| Formula | Symmetry | System | Functional | Remark | Substitutional energy [eV] |
|---|---|---|---|---|---|
| TiAu₂ | I4/mmm | strontium dopant on a titanium site, on 1 of 9 sublattice sites | GGA-PBEsol | - | 1.3 |
| UFe₂B₆ | Immm | carbon dopant on a boron site (3-fold site), on 1 of 18 sublattice sites | r²SCAN | doubtful: it includes the strain energy of another functional's geometry | 1.4 |
| gamma-VH2 | Fm-3m | Mo substituting for V, 1 in 16 | TM | doubtful: it includes the strain energy of another functional's geometry | 0.9 |
| TiTaWAl | F-43m | zirconium dopant on a titanium site, on 1 of 8 sublattice sites | GGA-PBEsol | - | 0.4 |
| CuAl₇ | Cm | germanium dopant on an aluminum site (next to 8 Al and 4 Cu), on 1 of 42 sublattice sites | r²SCAN | - | 0.6 |
| Zr₃AlCN | P-3m1 | hafnium dopant on a zirconium site (next to 3 C), on 1 of 18 sublattice sites | r²SCAN | - | -0.1 |
| ordered Ta₀.₇₅Nb₁.₂₅C | P3m1 | hafnium dopant on a tantalum site (site 1 of 3), on 1 of 12 sublattice sites | r2SCAN+rVV10+SOC | doubtful: it includes the strain energy of another functional's geometry | -0.1 |
| Ni₆SiSb | P4/mmm | copper dopant on a silicon site, on 1 of 4 sublattice sites | SevenNet-l3i5 (machine-learned potential) | - | 1.8 |
| Ba5La3S8 | R-3m | Cl substituting for S (next to 4 Ba and 2 La), 1 in 16 | HSE | - | 0.9 |
| Ga3Al4As2Sb5 | P1 | Sn substituting for Al (site 3 of 4), 1 in 8 | SCAN+rVV10 | doubtful: it includes the strain energy of another functional's geometry | 1.3 |
| Pt₂Bi₃Te | P-3 | lead dopant on a platinum site (next to 6 Bi), on 1 of 12 sublattice sites | HSE | doubtful | 1.9 |
| UCrC2 | Pnma | B substituting for C (6-fold site), 1 in 16 | PBEsol+SOC | doubtful: it includes the strain energy of another functional's geometry | 0.8 |
| Ga₇AlN₆P₂ | Cm | sulfur dopant on a phosphorus site (next to 1 Al and 3 Ga), on 1 of 4 sublattice sites | GGA-PBEsol | - | -0.2 |
| Nb₅Si₃ | Fmmm | gold dopant on a niobium site (11-fold site), on 1 of 20 sublattice sites | GGA-PBEsol | doubtful | 2.1 |
| LaAt₃ | - | selenium dopant on an astatine site (2-fold site) in a sheet, on 1 of 24 sublattice sites | r²SCAN | - | 1.5 |
| LiZnPO₄ | I-4 | arsenic dopant on a phosphorus site, on 1 of 5 sublattice sites | r²SCAN | doubtful: two programs disagree under PBEsol | 4.2 |
| Ag₇Al₃ | Pm | gold dopant on a silver site (site 3 of 7), on 1 of 28 sublattice sites | mBEEF | doubtful: it includes the strain energy of another functional's geometry | -0.4 |
| Sb₄Te₃ | R-3m | hafnium dopant on an antimony site (6-fold site), on 1 of 16 sublattice sites | PET-OMat-S (machine-learned potential) | - | -1.3 |
| cinnabar CdTe | P3₁21 | phosphorus dopant on a cadmium site, on 1 of 12 sublattice sites | GGA-PBEsol | doubtful | 2.0 |
| Ti₃SiC | Cmcm | molybdenum dopant on a titanium site (14-fold site), on 1 of 18 sublattice sites | N12 | doubtful: it includes the strain energy of another functional's geometry | 0.4 |
| Pt5Se9Te | P1 | Nb substituting for Pt (site 5 of 5), 1 in 10 | rVV10 | - | -0.2 |
| Chevrel-phase Mo₃S₄ | - | selenium dopant on a sulfur site (3-fold site), on 1 of 16 sublattice sites | GGA-PBEsol | - | 0.3 |
| TiRh₃ | Pm-3m | tungsten dopant on a titanium site, on 1 of 8 sublattice sites | r²SCAN | - | 1.2 |
| Zr₃Au₂Al | Fd-3m | molybdenum dopant on a zirconium site, on 1 of 12 sublattice sites | LDA | doubtful: it includes the strain energy of another functional's geometry | 1.3 |